| formula | symmetry | case | theory | remark | result |
|---|---|---|---|---|---|
| zircon-type ZrSiO$_4$ | - | P replacing Si, charge -2, spin 1/2, about C1 symmetry, nucleus: O with 1 Si at 1.67 Å and 2 Zr at 2.12 to 2.14 Å, 2.72 Å from the atom with the most spin | HSE06 | this charge is never the stable one | p-projected spin magnetization within the atom's PAW sphere 0.006 electrons |
| MoO$_2$Br$_2$* → MoO$_2$Br* + Br* on the Si-terminated Mo$_5$Si$_3$(110) surface | - | - | r2SCAN+rVV10//rev-vdW-DF2 | the same calculation in rev-vdW-DF2 missed its lab check; the barrier may be too low, as DFT didn't follow the whole path; it probably has a faster way to split | activation energy from the adsorbed reactant 0.62 eV; saddle-point energy with respect to the gaseous reactant -2.72 eV |
| α-In$_2$Se$_3$-type AlGaTe$_3$ QL, atomic order Te-Al-Te-Ga-Te (bottom first) | - | the polar form is the one with its fourfold metal below, in the reversed form with its fourfold metal above, on the polar form's lattice | r2SCAN | not checked against measurements; the polar form is unstable | absolute VBM position (referenced to the vacuum above) -4.598 eV; conduction band edge with respect to the vacuum level above the slab -3.622 eV |
| amorphous In-Ga-Zn oxide (In:Ga:Zn = 3:2:1) | - | In atom (with a share of the trapped electrons; neighbours O at 2.17, 2.18, 2.23, 2.25 and 2.27 Å; nearest metal Ga at 2.70 Å; 4.92 Å from the defect) at an O vacancy holding one H (charge -1; as H on metal; the missing O was bonded to 1 In and 2 Ga; nearest metals Ga at 1.8 Å, In at 2.4 Å, Ga at 2.8 Å, In at 3.4 Å and Ga at 3.5 Å) | HSE06 ΔSCF on r2SCAN geometries | not checked against measurements; a learned potential made the glass; it may ionize in a larger cell; metals trap two of the electrons, and in HSE06 such forms are almost never as stable as charge +1; without the cell's charged background, about 0.2 eV higher per unit of positive charge | XPS chemical shift ΔE$_b$ of the In 3d level relative to its mean in the defect-free film -1.09 eV |
| In6 adsorbed on single-layer 1T-HfS$_2$ | - | lowest form found, unreacted with the surface | rev-vdW-DF2 | the same calculation in r2SCAN+rVV10 missed its lab check; a larger cell may hold a lower, longer shape | energy per atom to break the cluster up completely into isolated adatoms on the surface -0.29 eV; adatom detachment energy (one atom, final state an isolated adatom) -0.61 eV; E$_{bind}$ per atom, free-atom reference (positive = stable) 2.04 eV; reaction energy for dissociation into adsorbed fragments of 3 and 3 atoms -0.88 eV |
| wurtzite CdSe (P6₃mc) containing 1.1×10²¹ cm⁻³ of Cl on the Se site (6.25% substitution) | - | periodic array of neutral dopants, at the undoped r2SCAN+rVV10 lattice, no spin-orbit coupling | HSE06 on r2SCAN geometries | this method missed its lab check | calculated change in the gap between the host-like VBM and CBM on doping -0.173 eV |
| a shorted capacitor of wurtzite Ga0.67Sc0.33N (0001) between CoAl(110) electrodes | - | 8 cation planes thick, ordered alloy with zigzag chains of the rarer cation, CsCl-type CoAl strained to fit the film, abrupt single-domain model | LDA on r2SCAN+rVV10 geometries | the same calculation in HSE06 missed its lab check; the electrode is strained by up to 6.6% | electron injection barrier at the electrode from which the polarization points away 1.04 eV; E$_C$ − E$_F$ at the interface that the polarisation points towards 1.71 eV; hole injection barrier at the electrode from which the polarization points away 2.06 eV; hole barrier Φ$_h$ at the interface with positive bound polarization charge 1.39 eV |
| amorphous In-Zn oxide (In:Zn = 1:5) | - | O atom (bonded to 4 Zn; to 1 In and 3 Zn without the defect; 2.93 Å from the defect) at an O vacancy with one H 4.0 Å away (charge -1; as H on metal; the missing O was bonded to 4 Zn; the metals nearest to the vacant site are In at 1.9 Å, Zn at 2.0 Å, Zn at 2.0 Å, Zn at 2.0 Å and In at 3.2 Å) | r2SCAN | such values missed their lab check; a learned potential made the glass; it may ionize in a larger cell; metals trap two of the electrons, and in HSE06 such forms are almost never as stable as charge +1 | ¹⁷O QCC (C_Q) -1.68 MHz; η$_Q$ 0.54 |
| one S atom on free-standing monolayer h-BN with a four-atom hole (one N and its three neighbours) whose 6 rim atoms are replaced by O | - | - | transition-state theory on r2SCAN+rVV10 | not checked against measurements; a lower path may be missing; the atom probably desorbs more easily than it passes; rough, by a factor of ten or more; no tunnelling | log10 k (k in s⁻¹) for crossing the sheet's penetration barrier at 25 °C, starting from the landing site -4.1; log10 of the frequency factor in s⁻¹ for through-sheet crossing from the as-landed state at 25 °C 10.9; log10 k (k in s⁻¹) for crossing the sheet's penetration barrier at 400 °C, starting from the landing site 4.3; log10 of the frequency factor in s⁻¹ for through-sheet crossing from the as-landed state at 400 °C 11.0 |
| a-SiO$_2$/a-InGaZnO$_4$ stack (model 2) | - | Si atom (bonded to 3 O at 1.61 to 1.62 Å and 1 N at 1.69 Å; bonded to the added N; 5.2 Å into the amorphous SiO2 from the other interface) at an O vacancy with added NH (charge 0; 6.3 Å into the amorphous SiO2 from the interface) in a stack | r2SCAN ΔSCF on HSE06 geometries | atoms' shifts narrowly missed their lab check; one small model of the interface; the frozen core made Si's shifts 12% too large in test molecules | ΔE$_B$(Si 2p) referenced to the average line position inside the a-SiO$_2$ layer without the defect -0.41 eV |
| reaction RuCp2* → Ru(Cp)* + (Cp)* on Ru(10-15) precovered with 11.8 H per nm² | - | 1.69 nm² cell | harmonic transition-state theory on r2SCAN+rVV10//rev-vdW-DF2 | the same calculation in rev-vdW-DF2 missed its lab check on clean surfaces' barriers; may be too fast, as any rise to the separated fragments isn't counted | log10(s$_r$) at 300 °C, with s$_r$ the reactive sticking coefficient without blocking by the layer 0.0 |
| bare TiN(100) | - | ordered monolayer of the carboxylic acid C12H24O3 (R-COOH → RCOO* + ½ H2, R = 11-hydroxyundecyl), 3.2 molecules per nm², 2 per cell | BEEF-vdW on rev-vdW-DF2 geometries | this kind of calculation missed its lab check; such changes were mostly too negative | ΔWF upon coating 0.06 eV |
| Ge(110), each top Ge atom capped by one H, after adsorption of 4.4 HCl nm⁻² | - | removal of one surface atom as GeHCl2(g), 1.36 nm² cell | rev-vdW-DF2//r2SCAN+rVV10 | not checked against measurements; a rebuilt layer, which a real surface needn't reach; an upper bound | ΔE$_{rem}$ (minimum over sites found, any ligands supplied by the surface) 2.66 eV |
| HfZrO$_4$ | Pc | defect pair of W replacing Hf and a missing Zr atom, polar orthorhombic phase, Hf and Zr in alternate (001) planes, charge -1, spin 1/2, about C1 symmetry, nucleus: Zr with 7 O at 2.00 to 2.29 Å, 2.13 Å from the atom with the most spin | r2SCAN on HSE06 geometries | this charge is never the stable one; the isotropic part is numerically unsure by about 3 MHz; the isotropic part lacks core polarization; in a test radical the isotropic part was over 25% off the all-electron value | a$_{iso}$(⁹¹Zr) 9.65 MHz |
| HfB$_2$ | P6/mmm | $\mathrm{C_{i}}$ migration | r2SCAN | not checked against measurements | migration barrier for 3D diffusion without ZPE correction 2.21 eV; ZPE-corrected migration barrier for 3D diffusion 2.16 eV |
| non-crystalline In–Ga–Zn oxide with [In]:[Ga]:[Zn] = 1:2:1 | - | Ga atom (bonded to 4 O and 1 H; to 5 O without the defect; 1.98 Å from the defect) at an O vacancy with one H 2.4 Å away (charge -1; as H on metal; the missing O was bonded to 3 Ga; the metals nearest to the vacant site are Ga at 1.4 Å, Zn at 2.0 Å, Ga at 2.3 Å, Zn at 3.0 Å and Ga at 3.2 Å) | r2SCAN | such values missed their lab check; a learned potential made the glass; metals trap two of the electrons, and in HSE06 such forms are almost never as stable as charge +1 | ⁷¹Ga NMR quadrupolar coupling parameter C_Q -20.4 MHz; η$_Q$ 0.76 |
| GaN(10-10) with one NH$_2$ on each surface Ga atom and one H on each surface N atom | - | surface N atom (bonded to 3 H and Ga; donating an H bond to Cl, donating an H bond to N; 0.1 Å above the adsorbate-free surface's top heavy atom) beside reacted HCl (split into Cl (with no bond to the surface) and H (on N)), coverage 1.01 per nm² | HSE06 ΔSCF on r2SCAN+rVV10 geometries | its lab check passed, but had no case like this; other products may be lower | N 1s core ionization energy (relative to the vacuum level of the surface with no adsorbate, calibrated using one experimental peak) 404.23 eV; binding energy offset of the nitrogen 1s photoemission peak from the substrate's own peak 3.05 eV |
| O vacancy decorated with 2 F atoms near the amorphous La$_2$O$_3$/amorphous HfO$_2$ interface | - | 0.5 Å into the amorphous HfO2 from interface 1 | HISS | one site in one model; a metastable level in HSE06; includes a wider rearrangement of the stack; involves a charge at which the stack's own anions bond to each other; its depth differs with its charge; the same calculation in HSE06 missed its lab check | thermodynamic transition level ε(+2/+1) relative to the valence band maximum of amorphous La$_2$O$_3$ 2.67 eV |
| non-crystalline In–Ga–Zn oxide with [In]:[Ga]:[Zn] = 3:1:1 | - | O atom (bonded to 3 In and 1 Zn; to 3 In without the defect; 3.39 Å from the defect) at interstitial H (charge +1; as a hydroxyl; nearest metals In at 2.6 Å, Ga at 2.7 Å, In at 2.7 Å, In at 2.8 Å and In at 2.8 Å) | r2SCAN | such values missed their lab check; a learned potential made the glass | ¹⁷O QCC (C_Q) -2.76 MHz; η$_Q$ 0.62 |
| clean (110) surface of molybdenum | - | band of the rock of CH3 bonded to Si (mixed with the rock of CH3 bonded to Mo and Si; the higher in wavenumber of 2 such; one mode per cell) at the reacting site before the step F* + SiMe3* → SiMe3F (earlier: SiMe3F dissociates at its bond to F), 1.1 nm² cell | r2SCAN+rVV10 | not checked against measurements | IR intensity per cell with the field normal to the surface 0.2 km/mol |
| CoSi$_2$(111) (Si-terminated)/Ru(0001) CSL interface with W in place of Co | - | substituting on the most open Co site, one solute atom per 0.86 nm², matched at 7:13 surface cells, rotated by 5.2°, Ru strained by 2% and 2% | r2SCAN | not checked against measurements; an idealized interface, with no sites tried inside the Ru | segregation energy from its most stable form, off the lattice sites beside an empty Co site, in bulk CoSi2 (negative if bound) -1.93 eV |
| reaction N$_2$H$_4$* → NH$_2$NH* + H* on Rh(211) precovered with 1.7 hfac per nm² | - | 1.78 nm² cell, hfac: hexafluoroacetylacetonate | rev-vdW-DF2 | this method missed its lab check on clean surfaces' barriers; the layer has a lower arrangement that the search missed; the barrier may be too high, as the path starts above the reactants' lowest state; the layer rearranges into a higher form than its reference, and a lower one may exist; the search may have missed a lower arrangement of the layer; any barrier to entering the layer is left out | saddle-point energy with respect to the gaseous reactant -1.07 eV |
| cubic Y$_2$O$_3$ | - | defect pair of N replacing O and N replacing O, charge -1, spin 1/2, about C2 symmetry, nucleus: Y with 5 O at 2.25 to 2.35 Å and 1 N at 2.35 Å, 2.35 Å from the atom with the most spin, mean of 2 alike | r2SCAN on HSE06 geometries | this charge is never the stable one; the isotropic part lacks core polarization | ⁸⁹Y isotropic hyperfine coupling constant -27.5 MHz; Y-89 axial HFCC b (A∥ = a$_{iso}$ + 2b) -5.18 MHz |
| elementary step NHN* + * → N$_2$* + H* on Pt(111) | - | - | r2SCAN+rVV10//rev-vdW-DF2 | not checked against measurements | ΔE$_{rxn}$ (species adsorbed separately) -1.05 eV |